TiWRu3Co3 (space group P-4m2), Hf substituting for Ti, 1 in 4 | r²SCAN | substitution energy: 0.2 eV
ZnCu2SiSSe3 (space group No. 8), Ga at the Zn position, 1 in 4 | r²SCAN | substitution energy: 1.3 eV
In3Ga2Sb5 (space group F222), Sn substituting for Sb (site 3 of 3), 1 in 15 | LDA (remark: doubtful: it includes the strain energy of another functional's geometry) | substitution energy: 0.7 eV
Al3GaIn3P7 (space group No. 160), Mg at the In position (site 1 of 3), 1 in 9 | PBEsol (remark: doubtful: it relaxed to a cell whose proportions differ from the given one's by over 8%) | substitution energy: 0.1 eV
HfPdSi (space group Pnma), Zr substituting for Hf, 1 in 16 | PET-OMat-S (machine-learned potential) | substitution energy: -0.2 eV
Li3HTeO4 (space group P21/m), Pb substituting for Li (site 1 of 2), 1 in 12 | r²SCAN+SOC (remark: doubtful: it includes the strain energy of another functional's geometry) | substitution energy: 4.6 eV
ordered Mg0.5Cd1.5SnO4 (space group No. 44), In at the Sn position, 1 in 4 | PBEsol | substitution energy: 1.8 eV
Pd6TaTe (space group No. 123), Pt at the Pd position (next to 8 Pd and 4 Ta), 1 in 24 | r²SCAN | substitution energy: -0.3 eV
delafossite copper indium oxide (space group No. 166), Au at the Cu position, 1 in 7 | BEEF-vdW | substitution energy: 0.7 eV
rhombohedral BiFeO3 (space group R3c), Li substituting for Fe, 1 in 8 | r²SCAN+rVV10 | substitution energy: 0.9 eV
HfBa6O8 (space group No. 225), Sr at the Ba position, 1 in 12 | r²SCAN+rVV10 (remark: doubtful: it includes the strain energy of another functional's geometry) | substitution energy: -0.2 eV
Ga7As2Sb5 (space group Cm), Ge substituting for Sb (site 5 of 5), 1 in 15 | WC (remark: doubtful: it includes the strain energy of another functional's geometry) | substitution energy: 0.4 eV
Mg9Si5 (space group P63/m), Mn substituting for Si (site 3 of 3), 1 in 10 | MACE-MPA-0 (machine-learned potential) | substitution energy: 1.4 eV
ordered CdS0.6Se0.4 (space group No. 8), As at the S position (site 1 of 2), 1 in 9 | r²SCAN | substitution energy: 2.5 eV
B1 lead(II) selenide, Ni at the Pb position, 1 in 16 | PBEsol | substitution energy: 2.2 eV
AlCuSTe (space group No. 24), Co at the Al position, 1 in 8 | MACE-MPA-0 (machine-learned potential) | substitution energy: 1.6 eV
ordered Mg0.4Cd0.6S0.6Se0.4 (space group No. 8), N at the S position (next to 1 Cd and 3 Mg), 1 in 9 | SevenNet-0 (machine-learned potential) | substitution energy: 2.9 eV
ordered Hf1.5Zr1.5CN2 (space group No. 156), Ge at the C position (next to 6 Zr), 1 in 6 | r²SCAN | substitution energy: 3.8 eV
Zn4Mg3O7 (space group No. 44), In at the Mg position (site 2 of 2), 1 in 6 | r²SCAN | substitution energy: 3.6 eV
LiRb2As (space group No. 63), Cd at the Li position, 1 in 8 | PET-OMat-S (machine-learned potential) | substitution energy: 0.4 eV
NbRh (space group P2/m), Ti substituting for Nb (site 1 of 2), 1 in 12 | PBEsol | substitution energy: -0.5 eV
Cu3Ni2Mg (space group No. 191), Zn at the Mg position, 1 in 6 | r²SCAN | substitution energy: 0.6 eV
PdTe2O5 (space group No. 15), Nb at the Te position, 1 in 8 | rev-vdW-DF2 (remark: doubtful: it includes the strain energy of another functional's geometry) | substitution energy: -4.6 eV
Al2BPAs2 (space group No. 156), Zn at the Al position (next to 3 As and 1 P), 1 in 8 | LDA (remark: doubtful) | substitution energy: 0.8 eV
ordered Mg0.25Cd0.75S0.75Te0.25 (space group No. 8), Bi at the Te position (next to 3 Cd and 1 Mg), 1 in 4 | r²SCAN+D4 (remark: doubtful: it includes the strain energy of another functional's geometry) | substitution energy: 2.1 eV
Al2Ni5Ge (space group No. 12), Ga at the Ge position, 1 in 4 | PBEsol | substitution energy: -0.2 eV
CaY2In9 (space group P4/mmm), Mg substituting for In (site 1 of 4), 1 in 18 | r²SCAN+SOC | substitution energy: 0.0 eV
HfCrCN (space group No. 123), Ti at the Hf position, 1 in 8 | r²SCAN (remark: doubtful) | substitution energy: 0.0 eV
SrBiVO5 (space group P-1), F substituting for O (site 3 of 5), 1 in 20 | HSE06 | substitution energy: -0.5 eV
CaGa4O7 (space group C2/c), Sn substituting for Ga (site 1 of 2), 1 in 8 | MACE-MPA-0 (machine-learned potential) | substitution energy: 1.7 eV
Ga4Al2PAs5 (space group R3), Bi substituting for As (site 2 of 3), 1 in 20 | PBEsol+D3(BJ) (remark: doubtful: it includes the strain energy of another functional's geometry) | substitution energy: 1.1 eV
α′-FeCo, W at the Co position, 1 in 16 | PBEsol | substitution energy: 1.1 eV